Q: What does vdW-DF2 give for CuC4N2H4Cl2 [C2/m] (under 6 GPa pressure)?
A: The magnetic moment per atom is 0.08 μB per atom.

Q: What does DFT (LDA) give for Fe4Pt5 [I4/mmm]?
A: The magnetic moment per atom is 1.43 μB per atom.

Task: estimate the WC result for LiFe2IO6 [R3] (lattice fixed to that of LiNi2IO6).
Answer: magnetic moment per atom 0.00 μB per atom

Task: estimate the r2SCAN+rVV10 result for LaRh2NiB [P4/mmm] (lattice fixed to that of ScRh2NiB).
Answer: magnetic moment per atom 0.00 μB per atom